Mo atom occupying an Cu site in amorphous Cu50Zr50, mean of the per-site values
functional: PBEsol on r²SCAN geometries
remark: not checked against measurements; a learned potential made the glass; some hops end in hardly any well; only 2 sites gave a value; sites were chosen for an easy hop of the host's atom
energy barrier for hopping into an adjacent Cu vacancy: 0.88 eV